Formula	Symmetry	System	Functional	Remark	Result
diamond cubic Si	Fd-3m	Au on Si's site next to In on Si's site, net spin 1 μB at charge -1 and 0 μB at charge -2	HISS	such barriers missed their lab check, and real ones can be far lower	classical barrier to electron trapping by the defect in charge state -1, from configuration-coordinate curves 0.00 eV; electron capture barrier from Marcus theory (initial charge state -1) 0.00 eV; Marcus barrier for valence-band hole capture by the -2 charge state 2.18 eV
near-interface oxygen vacancy in a-HfO$_2$/a-InGa$_3$Zn$_2$O$_8$	-	with the Fermi level at the a-InGa$_3$Zn$_2$O$_8$ VBM and O$_2$ molecules as reference state, 0.7 Å into a-InGa$_3$Zn$_2$O$_8$ from interface 2, bonds to 1 gallium, 1 hafnium and 1 zinc	HSE	one site in one model; not checked against measurements	E$_{form}$(q = +1) 1.99 eV; E$_{form}$(q = 0) 4.59 eV
InAs	-	Zn substitutional on In, 1E20 defects/cc, defect charge -1, free-carrier scattering off	r²SCAN + T-matrix and Boltzmann transport	this method missed its lab check on dopants that give free carriers; the defect's scattering is probably a little low; the change in the bonds probably reaches beyond the atoms calculated; the host's gap nearly or wholly closes in this functional	average defect scattering rate of 0.5 THz phonons from the force-constant difference alone 0.0090 ns⁻¹; average defect scattering rate of 1 THz phonons from the force-constant difference alone 0.30 ns⁻¹; average defect scattering rate of 1.5 THz phonons from the force-constant difference alone 5.0 ns⁻¹; average defect scattering rate of 2 THz phonons from the force-constant difference alone 5.3 ns⁻¹
isolated Cl⁰–Nb⁰ atom pair	-	for the lowest-energy unrestricted determinant found	scalar-relativistic r²SCAN	-	⟨S**2⟩ at r = 0.25 Å 2.08; ⟨S**2⟩ at r = 0.3 Å 2.04; ⟨S**2⟩ at r = 0.35 Å 6.00; ⟨S**2⟩ at r = 0.4 Å 0.00; ⟨S**2⟩ at r = 0.45 Å 0.00; ⟨S**2⟩ at r = 0.5 Å 0.00
reaction of [MoO$_4$]²⁻ with H$_2$O$_2$ in water to give [MoO$_3$(O$_2$)]²⁻ and H$_2$O	-	ligand, in any protonation state: peroxide	r²SCAN-D4/SMD//B3LYP-D4 with 12 explicit outer waters	not checked against measurements, and ωB97M-V/SMD's mean absolute error on binding constants is 1.8 log units	log K at 25 °C 0.6
clean (0001) surface of ruthenium	-	reaction Mo(NMe2)4 → Mo(NMe2)3* + NMe2* (Mo(NMe2)4 = tetrakis(dimethylamido)molybdenum), 1.01 nm² supercell	rev-vdW-DF2//r²SCAN+rVV10	not checked against measurements	reaction energy before product desorption, relative to the separated reactants -4.57 eV
polar orthorhombic ZrO$_2$	-	Pt substitutional on Zr	r²SCAN with HSE06 band edges	spin-orbit coupling matters here, and is left out; less sure for a partly filled d or f shell; a charge may not be stable; the host's gap may be too narrow	acceptor level (0/1-) above E$_v$ 2.85 eV; acceptor level (0/1-) below E$_c$ 2.65 eV; double acceptor level (1-/2-) above E$_v$ 3.04 eV; double acceptor level (1-/2-) below E$_c$ 2.45 eV
Sc-doped layered hexagonal GaN (8.33% of cation sites, layers held flat)	-	Ga$_{44}$Sc$_4$N$_{48}$ SQS supercell, one configuration, coherent with wurtzite (0001) at 0% biaxial strain	LDA	not checked against measurements	energy difference from the wurtzite film, E − E$_{film}$(wurtzite) 512.2 meV per formula unit
amorphous In-Ga-Zn oxide (In:Ga:Zn = 4:2:3)	-	Ga atom (bonded to 4 O; 3.75 Å from the defect) at an O vacancy holding one H (charge -1; as H on metal; the missing O was bonded to 2 In and 2 Zn; nearest metals In at 2.1 Å, Zn at 2.2 Å, Zn at 2.3 Å, In at 2.4 Å and In at 2.8 Å)	HSE06 on r²SCAN geometries	such values missed their lab check; a learned potential made the glass; it may ionize in a larger cell; metals trap two of the electrons, and in HSE06 such forms are almost never as stable as charge +1	C_Q(⁷¹Ga) -19.7 MHz
CsCl-type RuAl	-	Be substitutional on Ru	RPBE	not checked against measurements	Ω$_{rel}$ -1.7 Å^3; formation energy sensitivity to equibiaxial tensile strain in the (001) plane, ∂E$_{form}$/∂ε 21 meV/%; formation energy change per unit tensile strain under [100] uniaxial stress 7 meV/%
isolated Ar⁰–Pd⁰ atom pair	-	most stable electronic state found, E = 0 for the dissociated atoms	scalar-relativistic Hartree-Fock	not checked against measurements	interaction potential at an internuclear distance of 2 Å 2.027 eV; interaction potential at an internuclear distance of 2.2 Å 0.998 eV; interaction potential at an internuclear distance of 2.4 Å 0.541 eV
amorphous form of InGaZnO$_4$	-	H atom (neighbours Zn at 1.64 Å (which has 3 O), In at 2.08 Å (6 O); nearest O at 2.41 and 2.65 Å) at an O vacancy holding one H (charge -1; as H on metal; the missing O was bonded to 2 In, 1 Ga and 1 Zn; nearest metals In at 1.6 Å, In at 2.0 Å, Zn at 2.2 Å, Ga at 3.3 Å and Ga at 3.4 Å)	r²SCAN	such values missed their lab check, which had only other elements; a learned potential made the glass; metals trap two of the electrons, and in HSE06 such forms are almost never as stable as charge +1	²H quadrupole coupling constant C_Q 0.071 MHz; η (EFG) 0.06
surface reaction CH$_2$C_ads → CHC_ads + H_ads on single-crystal W(110)	-	-	rev-vdW-DF2	-	d(C–H) at the transition state for the bond being cleaved 1.24 Å; ν‡ (magnitude of the imaginary frequency, fixed slab) 177 cm-1; net charge on the adsorbate at the saddle point (Bader partitioning) -1.32 e; ZPVE correction to the forward barrier height -0.06 eV
cleavage of the Ge(SiH$_3$)–SiH$_3$ bond in gas-phase Ge(SiH$_3$)$_2$	-	-	B2GP-PLYP-D3(BJ)//ωB97X-D3(BJ)	not checked against measurements	bond dissociation energy (BDE) at 0 K 2.50 eV
Si$_2$CN$_4$	Aea2, orthorhombic	Mg substitutional on Si, growth conditions Δμ_Mg = -3.01 eV and Δμ_Si = -2.98 eV, measured from the elemental solids or gases	r²SCAN with HSE06 band edges	the host itself is unstable; the chemical potentials are unsure; not converged with the cell's size; not checked against measurements	energy of formation for net charge -2 with the electron chemical potential at the VBM 7.75 eV; formation energy (E$_F$ = E$_g$/2) 1.98 eV
bare Mo(110)	-	O atom (in C4O4W; bonded to C, and to 3 Mo of the surface) of the adsorbed product of the step W(CO)5* → W(CO)4* + CO* (earlier: W(CO)6 dissociates at its bond to CO), coverage 0.89 per nm²	r²SCAN+rVV10	the product may have lower forms	interatomic distance between bonded O and C atoms 1.34 Å; shortest O–Mo bond length to the surface 2.17 Å; maximum O–Mo bond distance to the substrate 2.55 Å; vertical distance above the highest heavy atom of the adsorbate-free surface 1.8 Å
NH$_2$/NH-terminated β-Si$_3$N$_4$(0001) with 6.0 NH$_2$ nm⁻² and 6.0 NH nm⁻²	-	surface N atom (bonded to H and Si, and to Hf of the adsorbate; accepting an H bond from N; 0.1 Å above the adsorbate-free surface's top heavy atom) beside the adsorbed product of the step N-H* + HfCp(NMe2)3 → N-Hf(NMe2)3* + CpH, areal coverage of 0.67 per square nanometer	r²SCAN on r²SCAN+rVV10 geometries	the product may have lower forms	Q$_{Bader}$ of N (ground state) -1.80 e; N Bader charge (core-hole state, incl. hole charge) -1.48 e
gaseous CrO2Br2⁺	-	doublet, rearranged, cation of: dibromodioxochromium	ωB97X-D3(BJ)	-	least positive Hirshfeld spin population of any oxygen atom -0.17; most positive spin population of an individual oxygen atom from Hirshfeld analysis -0.01; least positive Hirshfeld spin population of any bromine atom -0.06; most positive spin population of an individual bromine atom from Hirshfeld analysis 0.01
solid Ru(C5Me5)(CO)2Cl	-	molecular solid, space group: P21/c, formula units per primitive cell: 4	rev-vdW-DF2	this method missed its lab check on differences between like compounds; this functional's sublimation energies depend on the pseudopotentials	magnitude of the static lattice energy (vibrations neglected) 116.8 kJ mol⁻¹; heat of sublimation at 298 K (approximated as static energy − 2RT) 111.9 kJ mol⁻¹; crystal dissociation energy into unrelaxed monomers 121.1 kJ mol⁻¹; negative of the monomer deformation energy in the crystal (−E$_{def}$) -4.2 kJ mol⁻¹
Si dangling bond back-bonded to two Si and one O near the Al$_2$O$_3$/Si(001) interface	-	0.6 Å beneath the top (001) surface of Si in contact with Al$_2$O$_3$, interface 1	HSE	one site in one model; this method failed its lab check	E$_t$ − E$_v$ (+1/0), Si 0.58 eV; E$_t$ − E$_v$ (0/-1), Si 0.94 eV
Dy2O3	Ia-3	interstitial Mo	DD-RSH-CAM	a lower state may be missing; less sure for a partly filled d or f shell; the host's gap may be too wide; this method missed its lab check	transition level (5+/4+) above E$_v$ 1.66 eV; transition level (5+/4+) below E$_c$ 5.08 eV; transition level (4+/3+) above E$_v$ 2.09 eV; transition level (4+/3+) below E$_c$ 4.65 eV; triple donor level (3+/2+) above E$_v$ 3.91 eV; triple donor level (3+/2+) below E$_c$ 2.83 eV
S_Se point defect in suspended monolayer 2H-MoSe$_2$	-	-	r²SCAN+rVV10	a lower bound, as the guest's own compounds aren't counted; not checked against measurements	E$_f$(q = 0), Mo-rich, μ_S = μ(α-S) -1.39 eV; E$_f$(q = 0), Se-rich, μ_S = μ(α-S) -0.36 eV
clean TiN(100)	-	MoF6 adsorbed on a full inhibitor layer of ethanol (bound by EtOH → C2H5O* + ½ H2; 6.7 per nm²), 1.78 nm² supercell, gas pressure 10 Pa	transition-state theory on rev-vdW-DF2//r²SCAN+rVV10	not checked against measurements; each molecule is taken to wait as the bound ion; it binds more strongly between the inhibitors; its electronic state is in doubt; the adsorbed precursor is ionized, so this holds only at about one per cell; with estimated vibrations	log₁₀ of the equilibrium fractional surface coverage of the undissociated molecule at 400 °C, reactions excluded -2.8
gas-phase reaction PMe2(OH) → PMe2 + OH	-	-	PBE0-D3(BJ)	-	P-O bond length to the leaving ligand in the reactant 1.664 Å; sum of Wiberg-Mayer bond orders to the leaving ligand 0.83; relaxed force constant of the breaking bond 399 N/m; QTAIM charge of the leaving ligand in the reactant -0.76 e; electronic dissociation energy with fragments kept at their geometries in the reactant 404 kJ mol⁻¹
3R-MoS$_2$	R3m, rhombohedral	In substitutional on Mo	r²SCAN+rVV10 with HSE06 band edges	this method missed its lab check	acceptor level (0/1-) above E$_v$ 0.48 eV; acceptor level (0/1-) below E$_c$ 0.95 eV; double acceptor level (1-/2-) above E$_v$ 0.94 eV; double acceptor level (1-/2-) below E$_c$ 0.49 eV
a-Al$_2$O$_3$ (7.2 OH/nm²)	-	Cl atom (bonded to In; Cl-In 2.36 Å) of intact adsorbed InCl3, areal coverage of 0.90 per square nanometer	r²SCAN ΔSCF on r²SCAN+rVV10 geometries	its lab check passed, but had no case like this; one small patch, and a learned potential made the glass; the surface is metastable, as it has a lower form; a bond of the surface opens	chlorine 2p3/2 ionisation energy referred to the adsorbate-free surface's vacuum level after calibration against a single measured line 202.96 eV
dissociative electron capture by CaF to give Ca + F⁻ in the gas phase	-	-	B2GP-PLYP-D3(BJ)//ωB97X-D3(BJ)	not checked against measurements	0 K thermochemical threshold energy 2.05 eV
CH$_2$NC_ad → CHNC_ad + H_ad on δ-Ni$_2$Si (100) (Ni-terminated, axes b < a < c)	-	-	harmonic transition-state theory on optB88-vdW//rev-vdW-DF2	the same calculation in rev-vdW-DF2 missed its lab check on barriers	log10 k$_{fwd}$ (s⁻¹) at 200 °C 4.7; log10 k$_{fwd}$ (s⁻¹) at 300 °C 6.0; log10 k$_{fwd}$ (s⁻¹) at 400 °C 7.0; log10 of the reverse rate constant in s⁻¹ at 300 °C, per site at unit coverages 10.5
pristine (111) facet of Cu	-	ordered monolayer of the alkyne C20H38 (R-C≡CH → RCC* + ½ H2, R = octadecyl), coverage 4.55 molecules nm⁻², 1 per surface cell	optB88-vdW on rev-vdW-DF2 geometries	not checked against measurements; noisy by about 0.05 eV	bare-surface work function Φ$_0$ 5.08 eV
C	Fd$\bar{3}$m, cubic	Cu at a substitutional site, charge q = 0, 2S = 3, n$_{def}$ = 1×10²⁰ cm⁻³	r²SCAN + T-matrix and Boltzmann transport	this method missed its lab check; leaves out scattering by the defect's spin or reorientation	κ$_L$ (300 K, defect mass perturbation only) 637 W/m·K; phonon thermal conductivity at 300 K with defect-induced force-constant changes but no mass difference 881 W/m·K
the aqueous cleavage of the Si-O bond of Si(OH)3-OSi(OH)3 (a cluster model of SiO2) by HF with H3O⁺	-	3 further explicit waters, etchant at 1 mol/L, its parts already together, associative path	DLPNO-CCSD(T)/CBS//B3LYP-D4 plus ωB97M-V/SMD solvation	this method missed its lab check	complexation free energy at 25 °C (reactant complex minus separated reactants) 18.8 kJ mol⁻¹; relative Gibbs free energy of TS1 (Si-F bond forming and 2 H transfers, 25 °C, separated reactants set to zero) 66.4 kJ mol⁻¹; G(first intermediate, adduct) − G(separated reactants) at 25 °C 15.4 kJ mol⁻¹; G(TS2, 2 H transfers) − G(separated reactants) at 25 °C 49.0 kJ mol⁻¹; ΔG of the second intermediate vs. separated reactants (adduct, 25 °C) 35.3 kJ mol⁻¹; G$_{rel}$ of the 3rd TS (H transfer, T = 25 °C, zero at separated reactants) 41.9 kJ mol⁻¹
gallium zinc oxide (amorphous, 1 Ga per 5 Zn)	-	Zn atom (neighbours O at 1.91, 1.91 and 1.95 Å; nearest metal Zn at 2.82 Å; 2.28 Å from the defect) at an O vacancy (charge +2; the missing O was bonded to 1 Ga and 2 Zn; nearest metals Zn at 2.3 Å, Zn at 2.6 Å, Zn at 2.7 Å, Zn at 2.7 Å and Ga at 3.1 Å)	r²SCAN ΔSCF	not checked against measurements; a learned potential made the glass; includes a lasting rearrangement of the glass; without the cell's charged background, about 0.2 eV higher per unit of positive charge	ΔE$_B$(Zn 2p) with respect to the pristine-film Zn average 0.53 eV